compound, space group, method, lowest optical phonon at the zone centre (negative if imaginary) [cm⁻¹]
Bi3SbSeTe5, Cm, MACE-MPA-0+D3(BJ) (machine-learned potential), 38.57
FeMnNi2, P4/mmm, PET-OMat-S (machine-learned potential), 147.9
Ti2FeS2Se2, C2/m, PET-OMat-S (machine-learned potential), 113.9
TiNbRu2, P4/mmm, DFT (PBEsol), 143.5
NiPt3Co2, C2/m, SevenNet-0 (machine-learned potential), 53.31
CrCdTe2, R3m, MACE-MPA-0 (machine-learned potential), 28.46
Zn2Cd2SeTe3, R3m, Stillinger-Weber (force field), 38.78
AlAuO2, R-3m, MACE-MPA-0 (machine-learned potential), 120.1